- SnGe₂TeSe₂ (Cmc2₁): r²SCAN+rVV10 field gradient Vzz (Te) -2.75 ×10²¹ V/m², field gradient's asymmetry (Te) 0.77, field gradient Vzz (Se) 7.26 ×10²¹ V/m², field gradient's asymmetry (Se) 0.35
- Ti₂V₃Ni (R-3m): r²SCAN colour CIELAB (L*) 82, colour CIELAB (a*) 1, colour CIELAB (b*) 6, colour CIELAB (C*) 6
- Ti₂Nb₃Cu₂ (C2/m): r²SCAN shear modulus 42.2 GPa, Young's modulus 116 GPa, Poisson ratio 0.37, density 7.46 g/cm³, hydrostatic bulk modulus 146 GPa, universal anisotropy index 0.14
- Ba₇MnFe₆F₃₄ (C2/m): r²SCAN+U electrons per atom (filled shells, Ba 5p) 6.0, band centre from the valence band top (filled shells, Ba 5p) -11.08 eV, electrons per atom (filled shells, Mn 3d) 5.1, band centre from the valence band top (filled shells, Mn 3d) -1.90 eV, electrons per atom (filled shells, Fe 3d) 5.5, band centre from the valence band top (filled shells, Fe 3d) -7.06 eV